DFT results

BaSrNi2Zn2Si2Ge2 (No. 21) (1:1 superlattice) was studied in r2SCAN, where its mean distance from Si to its 5 nearest neighbours equals 2.426 Å. Within r2SCAN, Mg2YSiGe (No. 65) (1:1 superlattice) is found to have a mean distance from Si to its 5 nearest neighbours of 2.640 Å.